DFT results

[DFT-r2SCAN] CdTe, vacancy-vacancy pair (Va_Cd–Va_Cd), in the q = -2 charge state (remark: such values missed their lab check, which had only other elements): initial-state Te 3d core-level binding energy shift relative to the pristine crystal for an atom 1.9 Å from the defect center = 0.10 eV, initial-state Te 3d core-level shift (CLS) in binding energy vs. pristine bulk, mean over 2 atoms 3.4 Å from the defect centre = -1.05 eV, initial-state Te 3d core-level shift (CLS) in binding energy vs. pristine bulk, mean over 2 atoms 3.5 Å from the defect centre = -1.02 eV, initial-state Cd 3d core-level shift (CLS) in binding energy vs. pristine bulk, mean over 2 atoms 3.9 Å from the defect centre = -0.82 eV, initial-state Cd 3d core-level shift (CLS) in binding energy vs. pristine bulk, mean over 2 atoms 4.0 Å from the defect centre = -0.43 eV, initial-state Te 3d core-level binding energy shift relative to the pristine crystal for an atom 4.1 Å from the defect center = 0.12 eV